First-principles data

When MgPd5In3Si (space group R3m) (wavelength: 800, thickness: 10) is calculated with PBEsol, for the best-conducting or the mean polarisation (remark: above a zero of ε1 at 2.47 eV that is too damped to count), the lowest plasmon resonance energy (max-conductivity or avg. polarization) is 12.03 eV. We ran G0W0@r²SCAN (with r²SCAN's spin-orbit coupling added) on calcium hydride iodide (CaHI) (space group P4/nmm) and found that its calculated direct bandgap Eg,dir (G0W0 with SOC) is 5.67 eV and its calculated difference between the direct and fundamental band gaps (G0W0+SOC) is 0.60 eV. When YNiN (space group P42/mmc) is calculated with r2SCAN meta-GGA, the ΔHf is -1.07 eV per atom. When Y2AsTeS2 (space group P-4m2) is calculated with r²SCAN+rVV10, the calculated VBM–CBM gap is 0.00 eV. We ran r2SCAN meta-GGA on TiFeP (space group Pnma) and found that its mass per unit volume is 6.12 g/cm3, its atomization energy per atom is 5.22 eV per atom and its density of states at the Fermi level is 0.455 per eV per atom. We ran r²SCAN+rVV10 on KBaGe3Te (space group Cmcm) (wavelength: 633, thickness: 10) and found that its CIELAB b* is 1, its CIE 1976 a,b chroma is 7, its α_sol (flat surface) is 55 %, its light transmittance τv of a layer of thickness 10 nm under daylight illumination is 65 %, its bandwidth of hyperbolic dispersion is 1.90 eV and its reflectance difference between polarizations at 633 nm is 58 points. We ran r2SCAN meta-GGA on lead orthosilicate (Pb2SiO4) (space group R3) and found that its calculated VBM–CBM gap is 3.59 eV. We ran r²SCAN+rVV10 on KZnSn (space group P63/mmc) and found that its free-carrier plasma frequency along the direction where it is highest is 4.68 eV and its difference between the maximum and minimum plasma frequencies is 2.79 eV.